Computed values

PBEsol on HSE06 geometries gives a complex of Ca at the Al position and Si at the Al position in α-Al2O3 (charge state +2, total spin 1, approximate point group C1) an integrated spin density summed over all Al sites of -0.01 electrons, an integrated spin density summed over all Ca sites of 0.03 electrons, an integrated spin density summed over all O sites of 1.98 electrons and an integrated spin density summed over all Si sites of 0.00 electrons.

PBEsol on HSE06 geometries gives Be on Al's site next to Li on Al's site in wurtzite AlN in P63mc (charge -1, spin 1, about C1 symmetry) an integrated spin density summed over all Al sites of 0.04 electrons, an integrated spin density summed over all Be sites of 0.00 electrons, an integrated spin density summed over all Li sites of 0.07 electrons and an integrated spin density summed over all N sites of 1.89 electrons.